bare Si(100), with buckled dimers (p(2×2)), one impact of a neutral 25 eV N atom, incident along the normal, on a line that passes 1.79 Å from Si at the top and 0.84 Å from Si 1.4 Å below the top, slab at 0 K by r2SCAN+rVV10 on r2SCAN geometries (remark: not checked against measurements; not converged with the k-mesh; one trajectory, not a mean) -> permanent energy change from the N impact (relaxed slab with the N and any ejected species at rest, vs. untouched slab and free projectile) 1.31 eV